First-principles data

Within RPBE + dilute-defect thermodynamics, Al6Re (#63) (Al excess of 0.2 at.%) (remark: the same calculation in r2SCAN missed its lab check on diffusion in compounds; a lower path may exist; may depend on the cell's size) is found to have a Q_eff for a-axis diffusion via divacancies at 300 °C, E_f + E_m of 4.30 eV.